Calculated properties

Crystal  Space group  Case  measured  Theory  Result
AlGaSe2  Cm  -  -  LDA  harmonic mean of the directional hole effective masses 0.632 mₑ
In₂MnSc₃  P4/mmm  -  -  HSE06  calculated E_gap 0.00 eV
Al₂GaIn₂Sb₅  R3m  P = 0.5 GPa  -  HSE12  atomic volume 31.0 Å³ per atom
InAl₂P₃  P6₃22  -  -  vdW-DF3-opt2  atomic volume 18.0 Å³ per atom
SnHfSe₄  P2/m  -  -  PBEsol  D(E) averaged from about 0.2 eV below to about 0.2 eV above E_F 0.252 states/eV per atom
MnTe  Cmc21  -  MnTe (NiAs type, P63/mmc): ordered moment 5 μB (for Mn)  AM05+U  maximum local spin moment 4.452 μB
ordered AlP₀.₂₅As₀.₇₅  Pmm2  -  -  r2SCAN  enthalpy of formation -0.66 eV atom⁻¹
Pb2GeSi7  R3m  -  -  PBEsol  bulk modulus B_0 66 GPa
AlBN₂  Pm  -  -  rVV10  calculated E_gap 1.70 eV
SnAgF₆  P1̄  +3% biaxial (001) strain at constant perpendicular cell length  -  PBEsol+D3(BJ)  D(E) averaged from about 0.2 eV below to about 0.2 eV above E_F 0.620 states/eV per atom
Al₃GaBAs₅  R3m  -  -  PBEsol  minimum optical phonon frequency ω_min at the Γ point (imaginary modes negative) 46.04 1/cm
CuGePS  R3m  -  -  HSE06  bulk modulus B_0 84 GPa